{"compound": "Se vacancy near the interface of h-BN on monolayer WSe2", "system": "d = 1.6 Å from interface 1 into ML WSe2", "method": "r2SCAN+rVV10", "remark": "one site in one model; includes a wider rearrangement of the stack; the same calculation in HSE06 missed its lab check", "(0/-1) charge transition level above the VBM of monolayer WSe2 [eV]": 1.11}
{"compound": "O vacancy near the interface of amorphous HfO2 on single-layer WSe2", "system": "within a-HfO2, 2.0 Å beyond interface 1, first shell of 3 Hf", "method": "HSE06+D3(BJ)", "remark": "one site in one model; a metastable level; this method missed its lab check", "(+1/0) charge transition level above the VBM of monolayer WSe2 [eV]": 1.61, "(+1/0) transition level below the conduction band minimum of monolayer WSe2 [eV]": 0.14, "Fermi level above the amorphous HfO2 VBM at which charge states +1 and 0 have equal formation energy [eV]": 3.96, "energy from the +1/0 transition level up to the amorphous HfO2 CBM [eV]": 1.59}
{"compound": "O vacancy near the interface of amorphous Al2O3 on single-layer WSe2", "system": "within a-Al2O3, 1.7 Å beyond interface 1, first shell of 3 Al", "method": "r2SCAN+rVV10", "remark": "one site in one model; one charge is only metastable; the same calculation in HSE06 missed its lab check", "(+1/0) charge transition level above the VBM of monolayer WSe2 [eV]": -0.11}